Calculated properties

Formula & Symmetry & Method & Remark & Mixing energy relative to NbTe3 and NbSe3 in the P21/m structure [meV atom⁻¹] \\
\hline
Nb2Te3Se3 & Pm & r2SCAN+rVV10 & doubtful: it includes the strain energy of another functional's geometry & 11.05 \\